formula, space group, system, theory, average DOS within approximately ±0.4 eV of the Fermi level [states/eV per atom]
Au4LaSb, F-43m, "neutral B interstitial, calculated in a cell of 24 atoms", MS0, 0.375